[r²SCAN] Sr₂AmOsO₆ in No. 14: Os NQCC (absolute value) = 119 MHz, highest nuclear quadrupole resonance frequency of osmium = 64.5 MHz
[r²SCAN] La₅MnOs₃O₁₆ in No. 2: bandwidth of the spin-wave dispersion = 59 meV, maximum spin-wave velocity = 7.1 km/s
[r²SCAN+U] Fe₂(HPO₃)₃ in No. 176, at a temperature of 300 K: median lifetime of the phonons responsible for heat conduction along the hardest heat-flow direction = 25 ps
[r²SCAN shifted to the HSE06 gap] Ba₃CeNp₂O₉ in No. 164: refractive index at 589 nm (E ⊥ c) = 2.24, n_c(589 nm) = 2.27
[r²SCAN with spin–orbit coupling] Cr₃Zn₂N in No. 213: orbital moment per Cr atom (M ∥ a) = -0.013 Bohr magnetons, orbital moment μ_L of Cr for b-axis magnetisation = -0.013 Bohr magnetons
[GW (G0W0@r²SCAN)] La₃SbO₃ in No. 12: calculated energy band gap = 1.59 eV
[r²SCAN+rVV10] In(110) grown on In₂O₃(100) (remark: this method failed a lab check: work of separation): work per unit area to separate the interface into two free surfaces = 1.72 J m-2
[r²SCAN] Ho₅Ir₂ in No. 15, 193Ir Mössbauer spectroscopy: Ir Mössbauer ΔE_Q = 3.37 mm/s, V_zz(Ir) = 21.3 ×10²¹ V/m², Ir-site field-gradient asymmetry parameter = 0.39
[r²SCAN] Pd3PtAg2 in P21/m: V_zz(Pt) = -8.38 ×10²¹ V/m², Pt-site field-gradient asymmetry parameter = 0.02
[r²SCAN] Ca2TaPt3Ge4 in P-4m2: universal anisotropy = 0.33
[HSE06 with spin–orbit coupling] CdIn₄As₄Se in No. 160, holes: largest ratio of power factor to scattering time at 900 K = 27 ×10¹⁰ W/(m K² s)
[HSE06 with spin–orbit coupling] KNbS2 in P63/mmc: undoped Seebeck coefficient at 600 K in the density-of-states scattering model = 938 μV K⁻¹
[LDA] cubic Laves phase MgCu₂: bulk elastic modulus = 117 GPa [measured: bulk modulus 87.99 GPa (298 K, adiabatic)]
[r²SCAN] La₂Cu₃AlGe₄ in No. 115: C44 = 43.5 GPa
[HSE06 with spin–orbit coupling] Ba₅Bi₂OTe in No. 123, electron carriers: Seebeck coefficient at 600 K and a carrier concentration of 1e+18 cm⁻³ = -337 μV K⁻¹, Seebeck coefficient at 600 K and a carrier concentration of 1e+19 cm⁻³ = -238 μV K⁻¹, Seebeck coefficient at 600 K and a carrier concentration of 1e+20 cm⁻³ = -107 μV K⁻¹, Seebeck coefficient at 600 K and a carrier concentration of 1e+21 cm⁻³ = -73 μV K⁻¹
[r²SCAN] ScCoIr₂B₂ in No. 65, 193Ir Mössbauer spectroscopy: Ir Mössbauer ΔE_Q = 3.03 mm/s, V_zz(Ir) = 18.2 ×10²¹ V/m², Ir-site field-gradient asymmetry parameter = 0.71